Crystal	System	Theory	Remark	Adsorption energy of the intact molecule, negative when bound [eV]
a-Al2O3 (7.2 OH/nm²)	AsH3 adsorbed, supercell area of 1.11 nm²	HSE06-D3(BJ)//r²SCAN+rVV10	not checked against measurements; one patch of a glass that a learned potential made; the slab has a lower form	-0.48